Computed values

Within r²SCAN+rVV10, orthorhombic CeSI in #61 (at T = 300 K) is found to have a frequency below which heat is carried in 100 nm grains (50%) of 50 cm-1 and a frequency below which heat is carried in 100 nm grains (90%) of 212 cm-1.